{"formula": "TiRu6Si5", "sg": "C2/m", "xc": "DFT-HSE06", "DOS near E_F (about ±0.4 eV) [states/eV per atom]": 0.091}
{"formula": "ordered AlP0.5As0.5", "case": "(110) surface slab, ~8 Å thick, outermost As replaced by Sb", "xc": "optB88-vdW", "CBM depth below vacuum [eV]": 4.36}
{"formula": "ThPd2Ge2", "case": "(100) film, about 8 Å thick, with Si for the outermost Ge", "xc": "DFT-PBEsol", "⟨d_NN⟩ [Å]": 2.571, "thickness between the outermost atoms [Å]": 6.562, "shortest interatomic distance between a substituted site and the remainder of the film [Å]": 2.433}
{"formula": "SrAg3Ga2(110) slab", "sg": "C2/m", "case": "thickness t = 8.2 Å", "xc": "r2SCAN+SOC", "DOS near E_F (about ±0.2 eV) [states/eV per atom]": 0.515}
{"formula": "Sc4Co2Cu(0001) slab", "sg": "R-3m", "case": "thickness t = 7.0 Å", "xc": "DFT-HSE06", "WF [eV]": 2.89}
{"formula": "ordered Ni3Sn0.5Ge0.5Se4", "sg": "Imm2", "xc": "DFT-HSE06", "DOS near E_F (about ±0.4 eV) [states/eV per atom]": 0.592}
{"formula": "Hf3Pd4Ge2Si2", "sg": "C2/m", "xc": "DFT-PBEsol", "DOS near E_F (about ±0.4 eV) [states/eV per atom]": 0.325}
{"formula": "La2Y6Ag3Au", "sg": "I4mm", "xc": "DFT-PBEsol", "DOS near E_F (about ±0.4 eV) [states/eV per atom]": 1.077, "modulus of rigidity (Hill average) [GPa]": 27.04, "VRH-averaged elastic modulus E [GPa]": 69.04, "alloy formation enthalpy from the P4/mmm parent compounds LaY3Ag2 and LaY3Au2 [meV atom⁻¹]": -1.938, "Poisson's ratio (Hill)": 0.277, "polycrystalline longitudinal elastic wave velocity v_l [km s⁻¹]": 3.525}
{"formula": "AlB2PAs2", "sg": "Imm2", "xc": "DFT-HSE06", "theoretical min. direct gap [eV]": 2.075}
{"formula": "YScNb2O8", "sg": "C2", "case": "chlorine incorporated on the oxygen sublattice (Cl_O) (site 4 of 4), on 1 of 16 sublattice sites", "xc": "DFT-r2SCAN", "length of lattice vector a [Å]": 7.119, "cell parameter along the b axis [Å]": 10.92, "c-axis length [Å]": 5.120, "d_avg (doped site to nearest atom) [Å]": 2.439, "change in average atomic volume [%]": 5.379}
{"formula": "HfIrGe(100) slab", "sg": "Pnma", "case": "thickness t = 6.5 Å", "xc": "DFT-HSE06", "DOS near E_F (about ±0.2 eV) [states/eV per atom]": 0.315}
{"formula": "BaCoTaO5", "sg": "C2/c", "xc": "DFT-HSE06", "net spin moment [Bohr magnetons per atom]": 0.50}
{"formula": "SiCO4", "sg": "P1", "xc": "WC", "cell volume per atom [Å3/atom]": 11.6}
{"formula": "AcZn2VN4(100) slab", "sg": "I-42m", "case": "thickness t = 10.7 Å", "xc": "DFT-PBEsol", "CBM depth below vacuum [eV]": 4.33}
{"formula": "V2Cr2GaSe8", "sg": "Imm2", "case": "neutral vacant selenium site (Va_Se) (next to 2 Cr and 1 V), periodic cell with 26 atoms", "xc": "PBEsol+DMFT", "maximum dynamically screened moment of a d shell in the paramagnetic state [μ_B]": 3.746, "max. d-shell μ_inst [μ_B]": 3.899}
{"formula": "Cd6SSe4Te", "sg": "C2", "xc": "DFT-r2SCAN", "reciprocal of the direction-averaged inverse hole effective mass [m₀]": 0.271}
{"formula": "Ba3Ge4(010) slab", "sg": "Immm", "case": "thickness t = 10.0 Å", "xc": "DFT-r2SCAN", "DOS near E_F (about ±0.2 eV) [states/eV per atom]": 0.463}
{"formula": "Ga2PbBr6", "sg": "R3", "case": "neutral vacant bromine site (Va_Br) (site 2 of 2), periodic cell with 36 atoms", "xc": "DD-PBE0", "remark": "doubtful", "theoretical maximum bandgap in the neighbourhood of the Fermi energy [eV]": 2.123}
{"formula": "B1 PbTe", "case": "tungsten incorporated on the lead sublattice (W_Pb), on 1 of 16 sublattice sites", "xc": "mTASK", "net spin magnetic moment per cell [μ_B]": 4, "largest local spin magnetic moment μ_spin [μ_B]": 2.860}
{"formula": "Cu3AsSe4", "sg": "I-42m", "case": "Ni substituting for Cu (site 2 of 2), 1 in 12", "xc": "DFT-r2SCAN", "DOS near E_F (about ±0.4 eV) [states/eV per atom]": 0.400}
{"formula": "Co5Cu(11-20) slab", "sg": "P-6m2", "case": "thickness t = 6.2 Å", "xc": "DFT-PBEsol", "surface energy per unit area [J m⁻²]": 2.79}
{"formula": "ordered Ge1.75Si0.25C", "sg": "P3m1", "case": "neutral silicon-on-germanium antisite (Si_Ge) (site 3 of 7), 36-atom supercell, elemental reference states", "xc": "BEEF-vdW", "remark": "doubtful: it includes the strain energy of another functional's geometry", "formation enthalpy [eV]": -0.72}
{"formula": "SrCaRhGa(11-20) slab", "sg": "R3m", "case": "thickness t = 10.6 Å", "xc": "PET-OMAD-S (machine-learned potential)", "surface energy per unit area [J m⁻²]": 0.71}
{"formula": "RhGaSe3", "case": "zinc incorporated on the gallium sublattice (Zn_Ga) in a sheet, on 1 of 4 sublattice sites", "xc": "HSE12s", "theoretical HOMO-LUMO gap [eV]": 0.000}